| Crystal | Symmetry | Case | Functional | Remark | Result |
|---|---|---|---|---|---|
| ZnTe | F-43m | Si on Te's site | DD-RSH-CAM | spin-orbit coupling matters here, and is left out | (0/+) level relative to the valence band maximum 0.22 eV; (0/+) level's depth below the conduction band minimum 2.58 eV |
| rutile stannic oxide | P4_2/mnm | Mg_Sn defect, net spin 1 μB at charge -1 and 0 μB at charge -2 | r²SCAN | this method missed its lab check | (2-/-) level relative to the valence band maximum 0.59 eV; (2-/-) level's depth below the conduction band minimum 1.19 eV |
| zinc-blende GaAs | F-43m | Nb on Ga's site, net spin 1 μB at charge +1 and 2 μB at charge 0 | r²SCAN | this method missed its lab check | (0/+) level relative to the valence band maximum 0.13 eV; (0/+) level's depth below the conduction band minimum 0.83 eV |
| Ga7AlAs8 | F-43m | Si_Ga defect, an ordered alloy, on the 4a site with 4 As neighbours at a mean 2.46 Å | DD-RSH-CAM | spin-orbit coupling matters here, and is left out; a less sure level; may be too deep; this method missed its lab check | (0/+) level relative to the valence band maximum 1.66 eV; (0/+) level's depth below the conduction band minimum 0.05 eV |
| hafnium zirconate (HfZrO4) | Pc | nearest-neighbor La_Hf–Ta_Hf pair, an ordered alloy, in its lowest form at each charge | DD-r2SCAN | not checked against measurements | (-/0) level relative to the valence band maximum 5.21 eV; pressure coefficient of the energy separation from the VBM up to the (0/-1) level 18 meV/GPa; pressure dependence of the (0/-1) level depth below E_C, d(E_C − E_T)/dP -4 meV/GPa |
| 4H-carborundum | - | nearest-neighbor C_Si–Cl_C pair, on the hexagonal site of C and the quasi-cubic site of Si, net spin 0 μB at charge +1 and 1 μB at charge 0 | HISS | this method missed its lab check | (0/+) level relative to the valence band maximum 3.00 eV; (0/+) level's depth below the conduction band minimum 0.68 eV |
| anatase titania | I4_1/amd | nearest-neighbor N_O–Y_Ti pair, in its lowest form at each charge | DD-r2SCAN | the pair may not be bound; its two charges lie on unlike sites or axes; not checked against measurements | (2-/+) level relative to the valence band maximum 2.55 eV; pressure coefficient of the energy separation from the VBM up to the (+1/-2) level -6 meV/GPa; pressure dependence of the (+1/-2) level depth below E_C, d(E_C − E_T)/dP 4 meV/GPa |
| α-aluminium oxide | - | nearest-neighbor F_O–Zr_Al pair, in its lowest form at each charge | r²SCAN | the spin is unsure; not checked against measurements | (0/+) level relative to the valence band maximum 5.70 eV; pressure coefficient of the energy separation from the VBM up to the (+1/0) level 20 meV/GPa; pressure dependence of the (+1/0) level depth below E_C, d(E_C − E_T)/dP 30 meV/GPa |
| tungstic oxide (WO3) | P2_1/c | Sr_W defect | DD-RSH-CAM | - | (4-/2-) level relative to the valence band maximum 2.59 eV; (4-/2-) level's depth below the conduction band minimum 1.27 eV |
| lead zirconate titanate 50/50 (Pb2ZrTiO6) | R3m | Ru_Zr defect | DD-RSH-CAM | less sure for a partly filled d or f shell | (+/2+) level relative to the valence band maximum 0.41 eV; (+/2+) level's depth below the conduction band minimum 4.00 eV; (0/+) level relative to the valence band maximum 1.74 eV; (0/+) level's depth below the conduction band minimum 2.68 eV; (-/0) level relative to the valence band maximum 2.23 eV; (-/0) level's depth below the conduction band minimum 2.18 eV |
| aluminium nitride (AlN) | - | Re_Al defect, net spin 1 μB at charge +1 and 0 μB at charge 0 | HSE | - | (0/+) level relative to the valence band maximum 3.21 eV; (0/+) level's depth below the conduction band minimum 2.38 eV |
| monoclinic zirconium oxide | P2_1/c | nearest-neighbor Sc_Zr–H_i pair, in its lowest form at each charge | HSE | the pair may not be bound; not checked against measurements | (2-/0) level relative to the valence band maximum 4.30 eV; pressure coefficient of the energy separation from the VBM up to the (0/-2) level 11 meV/GPa; pressure dependence of the (0/-2) level depth below E_C, d(E_C − E_T)/dP -15 meV/GPa |